baddeleyite-type HfO2, defect pair of hydrogen at an interstitial site and a strontium atom occupying a hafnium lattice site, N↑ − N↓ equivalent to 1 μB at q = -2 and 0 μB at q = -3
functional: HSE06 + one-dimensional multiphonon theory
remark: one charge is never the lowest (negative U); the pair isn't bound at some charges; one vibration describes it poorly; the host also self-traps holes; from an extrapolated curve; other routes probably dominate; near or past the s-wave limit, so it only shows fast capture; depends on where the coupling is taken; such values missed their lab check badly, and real capture can be far faster
direct multiphonon hole capture cross-section at 300 K, charge state -3: 2.2e-16 cm²
direct multiphonon hole capture cross-section at 150 K, charge state -3: 1.2e-16 cm²
direct multiphonon hole capture cross-section at 450 K, charge state -3: 5.6e-16 cm²
hole trapping coefficient at 300 K via direct multiphonon emission, trap charge state -3 prior to capture: 1.4e-09 cm³/s
activation energy of the hole capture cross section near 300 K for charge state -3: 0.05 eV